Computed values

Within PBEsol, orthorhombic TiSi (titanium monosilicide) (Cmmm, no. 65) ((010) plane strained biaxially by +1.5%) is found to have a density of states within about 0.2 eV of the Fermi level of 0.520 states/eV per atom, an energy relative to the unstrained cell of 3.551 meV/atom and a mean in-plane stress, positive in tension of 2.582 GPa.

Within SevenNet-0 (machine-learned potential), trigonal HfSi2C3 (P3m1, no. 156) is found to have an elastic constant C44 of 25.68 GPa, a Poisson's ratio (Hill average) of 0.367, a longitudinal speed of sound in a polycrystal of 6.644 km/s, a transverse speed of sound in a polycrystal of 3.047 km/s and an elastic Debye temperature of 444.7 K.

orthorhombic NbW3Mo2 (Amm2, no. 38) was studied in r²SCAN, where its lattice constant a equals 3.183 Å, its lattice constant b equals 4.516 Å, its lattice constant c equals 13.49 Å, its density equals 14.33 g/cm³, its mean distance to the nearest neighbour equals 2.736 Å and its shortest distance from Mo to its first shell of neighbours equals 2.718 Å.

rhombohedral Sc2InAlN4 (R-3m, no. 166) was studied in r²SCAN (remark: doubtful: it includes the strain energy of another functional's geometry), where its energy of formation equals -1.4 eV per atom.

Within PBEsol, orthorhombic TiWO5 (Amm2, no. 38) is found to have a density of states within about 0.2 eV of the Fermi level of 0.082 states/eV per atom.

tetragonal Ca3LaGe8 (P-4m2, no. 115) was studied in r²SCAN, where its volume equals 24 Å³ per atom.

Within MACE-MPA-0 (machine-learned potential), cubic IrPt (Pm-3m, no. 221) (remark: doubtful: the cell is unstable against strain in DFT) is found to have an elastic constant C11 of 125.0 GPa, an elastic constant C12 of 363.6 GPa and an elastic constant C44 of 140.8 GPa.

Within LDA, trigonal GeSi5C5Sn (P3m1, no. 156) (remark: doubtful: it includes the strain energy of another functional's geometry) is found to have an energy of formation of -0.1 eV per atom.

tetragonal Co3Pt2Mn (P4/mmm, no. 123) was studied in WC, where its net moment equals 1.1 μB per atom.

Within r2SCAN+rVV10, cubic BaSrHfRuO6 (F-43m, no. 216) is found to have a density of states within about 0.2 eV of the Fermi level of 0.268 states/eV per atom, a spin polarisation near the Fermi level of -100 % and a largest spin moment on one atom of 1.442 μB.

orthorhombic Sr2BiTaO6 (Pmm2, no. 25) (external pressure of 6 GPa) was studied in PBEsol (remark: doubtful), where its mean electron mass equals 1.31 electron masses.

rhombohedral ScInO3 (R32, no. 155) ((0001) in-plane biaxial strain of -4.5%, no out-of-plane cell relaxation) was studied in RPBE, where its calculated smallest direct gap equals 3.412 eV.